First-principles data

Crystal  Space group  Theory  Energy separation between spin-up and spin-down conduction band minima from single-shot GW on r2SCAN with SOC [eV]  Spin–orbit-corrected G₀W₀(r²SCAN) bandgap [eV]  Onset of unoccupied d states measured from the conduction band bottom (G0W0+SOC, r2SCAN starting point) [eV]
tetragonal NbZrFeO$_6$  P4$_2$nm, no. 102  spin-polarised G₀W₀@r2SCAN (with PBEsol+U's spin-orbit coupling added)  0.00  3.22  0.00